| Formula | Space group | Functional | Calculated band gap [eV] | measured |
|---|---|---|---|---|
| KPHSe3 | C2/m | HSE | 1.82 | - |
| Cr5Te4Se4 | C2/m | HSE | 0.00 | - |
| YO | R-3m | HSE | 0.00 | - |
| RbLi2SnF8 | P-1 | r²SCAN | 2.41 | - |
| RbBiHgF6 | P312 | HSE | 4.94 | - |
| C8H2Cl2N2O2 | Pnma | HSE | 2.84 | - |
| Zn3In2O6 (zinc indium oxide) | P1 | HSE | 2.43 | Zn3In2O6 (lamellar, wurtzite-type ZnO slabs interspersed with InO3 lamella, R-3m): band gap = 2.6 eV |
| Li3CeY2Te6 (lithium cerium yttrium telluride) | C2/m | r2SCAN+rVV10 | 0.74 | - |
| C10H11Cl5N2Re | P21/m | r2SCAN+rVV10 | 1.83 | - |
| MoMnP | P21/m | r²SCAN | 0.00 | - |
| LaPd2GeSb | P4/nmm | r²SCAN | 0.00 | - |
| TlCd2MnBr8 (thallium cadmium manganese bromide) | P-1 | HSE | 0.81 | - |
| Pu2HCl3 | C2/m | HSE | 0.23 | - |
| C8H12N2S4 | P21/c | HSE | 4.85 | - |
| KAgRe2O8 (potassium silver rhenium oxide) | C2/m | HSE | 4.14 | - |
| C22H12Cl2N2O | P-1 | HSE | 2.84 | - |